Calculated properties

With r²SCAN, we obtain for tetragonal Ir1 Mg2 Pt9 (P4/mmm) a total magnetic moment per atom of 0.15 μB per atom.
Calculations on monoclinic C16H12CoO6 (P21/c) with r2SCAN+rVV10 yield a Bader volume averaged over Co sites of 9.2 Å3, a Bader volume averaged over H sites of 6.2 Å3, a Bader volume averaged over C sites of 9.6 Å3 and a Bader volume averaged over O sites of 13.5 Å3.
Calculations on tetragonal As2 Cs2 Sr1 Yb1 (P-4m2) with HSE06 yield a computed band gap of 1.51 eV.
Calculations on monoclinic Ag2 N4 O8 Pd1 (P21/c) with r²SCAN yield a ΔE_hull of 71 meV/atom, an energy of cohesion of 3.68 eV per atom and a crystallographic density Dx of 4.24 g/cm^3.